Calculated properties

r2SCAN meta-GGA predicts that rhombohedral SrPt2In (R-3m, no. 166) has a Re(ε) at 633 nm of -8.4 and an absorptive part ε2 of the complex permittivity for 633 nm light of 9.1. r2SCAN meta-GGA predicts that tetragonal CaTiIr2 (P4/mmm, no. 123) has a Re(ε) at 633 nm of 5.1 and an absorptive part ε2 of the complex permittivity for 633 nm light of 16. r2SCAN meta-GGA predicts that ZrRhPtAu (Pmmm) has a Re(ε) at 633 nm of 26 and an absorptive part ε2 of the complex permittivity for 633 nm light of 41. r2SCAN meta-GGA gives orthorhombic SrAuZn2Si (Imm2, no. 44) a Re(ε) at 633 nm of -3.0 and an absorptive part ε2 of the complex permittivity for 633 nm light of 19.